{"formula": "gas-phase reaction ZnMe(OEt) → ZnHMe + MeCHO", "xc": "ωB97M-V//PBE0-D3(BJ)", "remark": "not checked against measurements", "heat of reaction at 298 K (ΔH, negative if exothermic) [kJ/mol]": 98.5, "ΔGr at 298 K and 1 bar [kJ/mol]": 58, "ΔGr at 500 K and 1 bar [kJ/mol]": 28, "ΔGr at 700 K and 1 bar [kJ/mol]": -2}